At the r2SCAN level, SrLaMgRuO₆ (space group Pc, #7) shows a largest local moment of 1.54 μ_B, a saturation magnetization of 0.00 T and an energy of the lowest non-ferromagnetic order relative to the ferromagnetic state of -30 meV per magnetic atom.
According to r2SCAN+rVV10, the (10-1) surface of Sn5Se6 (space group C2/m) has an electron work function of 4.67 eV.
According to HSE06, Ca₅MnO₆ (space group C2/m, #12) has a HSE06 Young's modulus of 185 GPa, a shear elastic modulus of 74 GPa, a B of 120 GPa, a lowest shear modulus over all planes and directions of 63.7 GPa and a Ranganathan–Ostoja-Starzewski index of elastic anisotropy of 0.060.
According to r2SCAN, a (110)-oriented surface of La₂CuSn₆ (space group Amm2, #38) has an electron work function of 3.71 eV.
At the r2SCAN level, AgHg₂AlS₄ (space group I-42m, #121) shows an enthalpy of formation of -0.55 eV atom⁻¹.
At the r2SCAN+U level, Y₃MoO₆ (space group R-3, #148) shows a calculated band-gap energy of 3.35 eV.
At the r2SCAN level, Ba₂OBr₂ (space group Ibam, #72) shows a bulk modulus K of 29 GPa.
At the HSE06 level, Rb₂VO₃ (space group Cmcm, #63) shows a calculated band-gap energy of 3.45 eV.
At the r2SCAN level, Na₅Ca₂Al(PO₄)₄ (space group Cc, #9) shows an enthalpy of formation of -2.74 eV atom⁻¹.
At the r2SCAN level, the (100) surface of Y4Si3 (space group I-43d) shows a surface energy per unit area of 1.29 J/m2.
At the r2SCAN, at 300 K with vibrations level, Ti₃MoGa₂ (space group P-3m1, #164) shows a r2SCAN volume at room temperature including vibrational effects of 15.68 A^3/atom.
According to r2SCAN, niobium tin carbide MAX phase has a ρ_calc of 8.26 g/cm³, an energy above the convex hull of competing phases of -34 meV atom⁻¹, an E_coh of 6.40 eV atom⁻¹ and a density of states at the Fermi level of 0.41 per eV per atom. When Nb2SnC (P63/mmc) is measured, the density is 8.4 g/cm³.